Simulation summary

- rutile TiO2 (P42/mnm), Rh on Ti's site, charge 0, spin 1/2, about C2h symmetry, nucleus: Ti with 6 O at 1.92 to 1.99 Å, 3.58 Å from the atom with the most spin, mean of 4 alike: HSE06 (remark: not checked against measurements) quadrupole coupling constant eQV_zz/h for titanium-47 -17.9 MHz, electric field gradient asymmetry parameter 0.32